r²SCAN+rVV10 with HSE06 band edges predicts that Se vacancy in AgGa2AsSe2 (space group I-4m2) (in the growth that favours it most) has a defect formation enthalpy with the Fermi energy at midgap of 1.68 eV.

DD-RSH-CAM gives N substituting for Se in wurtzstannite copper zinc silicon selenide (site 2a at 0 0.68 0.35) (remark: further charges may be stable) a spectral width of the emission at T = 300 K (e⁻ capture, initial q = 0) of 0.30 eV.

r2SCAN gives a self-trapped hole (STH) in triclinic ZnGa₃ON₃ (space group P1, #1) (remark: no self-trapped carrier was found) a self-trapping energy E_ST of 0.00 eV.

r2SCAN predicts that a neutral Ca monovacancy in C12A7 electride (C12A7:e-) (Ca-rich) has an unrelaxed E_form of 3.65 eV.

r²SCAN+U predicts that the (110) surface of Y2MgMnO6 (space group C2/m) (ending in half a plane of Mg over O) has a surface energy γ of 1.61 J m⁻².

r2SCAN predicts that the (1 1 2) face of orthorhombic Rb₂Co₃S₄ (space group Ibam, #72) (terminated by S over Rb, from the bulk band edges) has a CBM depth below vacuum of 3.45 eV.

r²SCAN+rVV10 with HSE06 band edges predicts that Se on In's site in AgIn5Se8 (space group P-42m) (site 4m at 0 0.5 0.25) has a number of unpaired electrons (q = +1) of 0.00, a number of unpaired electrons (q = 0) of 1 and a number of unpaired electrons (q = -1) of 0.00.

r²SCAN with HSE06 band edges gives Si substituting for Ga in tetragonal SrGaAlS₄ (space group P4/nbm, #125) (in the growth that favours it most) (remark: further charges may be stable) a formation energy in the +1 charge state with the Fermi level at the valence band maximum of -1.97 eV and a formation energy in the -1 charge state with the Fermi level at the valence band maximum of 5.14 eV.

HSE06 predicts that a complex of a Si monovacancy and C on the Si site in 4H-carborundum (space group P6₃mc, #186) (remark: C_Si–v_Si(-4) may not be converged; C_Si–v_Si can rearrange into a lower defect; at or just beyond a band edge in HSE06) has a transition level (4-/3-) above E_v of 3.20 eV and a transition level (4-/3-) below E_c of -0.06 eV.

r2SCAN predicts that a neutral B monovacancy in tetragonal Nb₂OsB₂ (space group P4/mnc, #128) (B-rich) has an unrelaxed E_form of 2.52 eV and a Δμ_tot of 0.0 μB.

HSE06 predicts that Zn on Al's site next to Zr on Al's site in wurtzite AlN (space group P63mc) has a donor level (0/+) above E_v of 0.42 eV, a donor ionization energy (0/+) of 5.18 eV, an acceptor ionization energy (-/0) of 5.04 eV and an acceptor level (-/0) below E_c of 0.56 eV.

r²SCAN+U predicts that the (1 1 0) face of tetragonal GdMoO₄ (space group I4₁/amd, #141) (terminated by 2 O over GdMo) has a local moment on the gadolinium atoms nearest the surface of 6.84 μB and a local moment on the molybdenum atoms nearest the surface of 0.41 μB.

r²SCAN+U+rVV10 predicts that the (101̄1) face of hexagonal Rb₃V₂Br₉ (space group P6₃/mmc, #194) (terminated by Br over Rb) has a local moment on the vanadium atoms nearest the surface of 1.80 μB.

r2SCAN predicts that the (1 1 2) face of tetragonal Cs₃YF₆ (space group I4/mmm, #139) (terminated by F over 2 F) has a perpendicular relaxation of the outermost fluorine atoms away from the slab's central plane of -0.58 Å.

r2SCAN predicts that the (10-10) surface of BiTiTaO6 (space group P-31c) (ending in half a plane of Bi2O4 over TiTa) has a mean of the two principal surface stresses (tension positive) of -0.4 N/m.

r²SCAN+rVV10 on a learned potential's paths gives Sn vacancy hopping in rhombohedral ordered Sn₀.₅Ge₀.₅Te (space group R3m, #160) (ion charge: 2, path: the easiest) a migration energy barrier of 0.59 eV.